Simulation summary

| formula | symmetry | case | experiment | theory | remark | result |
|---|---|---|---|---|---|---|
| barium fluorosilicate (BaSiF6) | R-3m, rhombohedral | (11-20) surface, 3.6 Å film | - | DFT (r2SCAN) | - | surface energy γ 0.36 J/m² |
| CaYCu2Ga4 | Amm2 | (110) surface, 8.9 Å film | - | r2SCAN+D3(BJ)-ATM | - | electron work function 3.32 eV |
| NiCu3 (1 0 0) | I4/mmm, tetragonal | 8.9 Å film | - | r2SCAN-L | doubtful: it includes the strain energy of another functional's geometry | surface energy γ 1.79 J/m² |
| Ti2GaC MAX phase | P63/mmc | (10-10) surface, 7.9 Å film | - | DFT (LDA) | - | electron work function 3.92 eV |
| MnFeCoNi (1 0 0) | I-4m2, tetragonal | 3.5 Å film | - | hybrid DFT (HSE06) | - | electron work function 4.24 eV |
| LaRuFeP2 | I-4m2, tetragonal | - | - | DFT (PBEsol) | - | min. optical phonon freq. at Γ (imag. as negative) 114.3 cm-1 |
| Cd3S2Te (10-10) | P6_3mc, hexagonal | 3.7 Å film | - | HISS | doubtful: it includes the strain energy of another functional's geometry | surface energy γ 0.24 J/m² |
| CdHgSSe | P3m1 | - | - | SG4 | - | enthalpy of formation -0.34 eV atom⁻¹ |
| HfN | P63/mmc | - | HfN (Fm-3m): band gap = 0 eV (a metal, no gap) | HISS | - | calculated bandgap 0.00 eV |
| Y2CS | P63/mmc | (11-20) surface, 3.7 Å film | - | r2SCAN+rVV10 | doubtful: it includes the strain energy of another functional's geometry | surface energy γ 1.37 J/m² |
| LaZr4Se8 | R-3m, rhombohedral | S-on-Se substitution (S_{Se}) (3-fold site), 1 in 16 | - | vdW-DF-cx | doubtful: it includes the strain energy of another functional's geometry | ΔE_sub -0.55 eV |
| LaRhSn | P31m, trigonal | Ga-on-Sn substitution (Ga_{Sn}), 1 in 9 | - | HISS | - | average DOS within approximately ±0.4 eV of the Fermi level 0.477 states/eV per atom |
| CdHgTe2 | Pm, monoclinic | neutral Hg vacancy defect (Vac_{Hg}) (site 2 of 3), 24-atom cell | - | hybrid DFT (HSE06) | - | calculated largest eigenvalue gap in the neighborhood of the Fermi level 0.867 eV; calculated energy of the lowest unoccupied state relative to the highest occupied state 0.000 eV |
| HfTiNiSi2 (1 0 0) | I-4m2, tetragonal | 7.6 Å film | - | r2SCAN+rVV10 | - | electron work function 4.12 eV |
| ZrCuGaS3 | Cmcm, orthorhombic | neutral Cu-on-S antisite defect (Cu_{S}) (3-fold site), 36-atom cell | - | hybrid DFT (HSE06) | - | calculated largest eigenvalue gap in the neighborhood of the Fermi level 0.654 eV; calculated energy of the lowest unoccupied state relative to the highest occupied state 0.000 eV |
| Na2CdTiO4 (1 0 0) | I-4, tetragonal | 5.1 Å film | - | r2SCAN+D3(BJ)-ATM | - | ionisation energy 5.25 eV |
| zinc metastannate (ZnSnO3) | Pnc2, orthorhombic | (0 1 0) surface, 11.7 Å film | - | HISS | - | CBM depth below vacuum 3.97 eV |
| AlB2N3 | P6_3/mcm, hexagonal | 2D form, 5 layers | - | r2SCAN+rVV10 | - | mean NN distance 1.513 angstrom; height difference Δz between the highest and lowest atoms 14.10 angstrom; average layer spacing d_avg 3.516 angstrom |
| HfZrAl | P6_3/mmc, hexagonal | - | - | PET-OMAD-S (machine-learned potential) | - | Debye temperature (elastic) 315.6 K |
| NaLiMn2Cl6 | R3, rhombohedral | - | - | hybrid DFT (HSE06) | doubtful | directionally averaged hole effective mass (harmonic mean) 2.954 m₀ |
| wurtzite gallium(III) nitride | P6_3mc, hexagonal | Ni-on-Ga substitution (Ni_{Ga}), 1 in 18 | - | DFT (r2SCAN) | - | lattice parameter a 3.181 angstrom; lattice parameter c 5.181 angstrom; ⟨d⟩ from the doped site to its 4 NNs 1.944 angstrom; volume change per atom -0.160 % |
| YIrAsO | P4/nmm, tetragonal | Pt-on-Ir substitution (Pt_{Ir}), 1 in 8 | - | HSE03 | - | average DOS within approximately ±0.4 eV of the Fermi level 0.274 states/eV per atom |
| MAX-phase V2GaC | - | Y-on-vanadium substitution (Y_{V}), 25% Y | - | vdW-DF-cx | doubtful: the average over energy may be far from the value at the Fermi level itself, and can even change the other way | average DOS within approximately ±0.4 eV of the Fermi level 0.568 states/eV per atom |
| Fe5B2Si | I4/mcm | Cd substituting for Si, 1 in 4 | - | DFT (r2SCAN) | - | average DOS within approximately ±0.4 eV of the Fermi level 0.504 states/eV per atom; electron spin polarization in an energy window around E_F -36.83 %; M_tot per cell 45.67 μB; maximum site-projected spin moment 2.647 μB |
| BSF | Amm2, orthorhombic | neutral S self-interstitial (S_{i}), 24-atom cell, from the pure elements | - | DFT (PBEsol) | doubtful: it includes the strain energy of another functional's geometry | defect formation energy 0.79 eV |
| TiNi2Si6 (10-10) | P-3m1, trigonal | 12.8 Å film | - | DFT (LDA) | - | electron work function 5.00 eV |
| Ge3As2P | C2/m | - | - | rev-vdW-DF2 | - | calculated bandgap 0.23 eV |
| CaPtAl (0 1 0) | Pbcm, orthorhombic | 15.1 Å film | - | rev-vdW-DF2 | - | calculated bandgap 0.00 eV |
| enargite-type Cu3SbS4 | - | Te-on-S substitution (Te_{S}) (site 3 of 3), 1 in 16 | - | DFT (r2SCAN) | - | lattice parameter a 7.628 angstrom; b 6.589 angstrom; lattice parameter c 6.311 angstrom; ⟨d⟩ from the doped site to its 4 NNs 2.591 angstrom; volume change per atom 2.454 % |
| Mn8FeNi3As4 | P-43m | - | - | PET-OMat-S (machine-learned potential) | - | enthalpy of formation -0.05 eV atom⁻¹ |
| CoNi (11-20) | P-6m2, hexagonal | 3.7 Å film | - | EAM (force field) | - | surface energy γ 2.19 J/m² |
| PbZn3S4 | P-43m, cubic | In-on-Pb substitution (In_{Pb}), 1 in 4 | - | hybrid DFT (HSE06) | - | calculated largest eigenvalue gap in the neighborhood of the Fermi level 1.454 eV; calculated energy of the lowest unoccupied state relative to the highest occupied state 0.000 eV |